With DD-r2SCAN + one-dimensional multiphonon theory with HSE06 coupling, we obtain for a tellurium-on-oxygen substitution (Te_O) in monoclinic HfO2 (O site in a shell of 3 Hf, mean radius 2.08 Å, charge states 0 and -1 with net moments of 0 μB and 1 μB respectively) (remark: from an extrapolated curve; near or past the s-wave limit, so it only shows fast capture; such values missed their lab check badly, and real capture can be far faster) an electron capture cross section by direct multiphonon emission at 300 K for the defect in charge state 0 of 8.9e-14 cm².